Q: What does DFT (r2SCAN) give for the complex formed by the H interstitial and N replacing O in α-quartz GeO2 [No. 152] (charge +1, C1 symmetry, atom: the defect's H, with 1 N as neighbours)?
A: The H···O distance to the nearest acceptor that the N–H bond points toward is 2.14 angstrom, the R(N···O) to the nearest acceptor faced by the N–H group is 3.14 angstrom and the angle at H between the donor N and the nearest acceptor (O) that the N-H group faces is 160 °.